Q: What does GFN1-xTB (tight binding) give for Cu3AgBr4 (Pm-3m) (remark: doubtful: the cell and its end members may not have kept one structure)?
A: The energy of mixing from AgBr and CuBr in the Fm-3m structure is 35.86 meV/atom.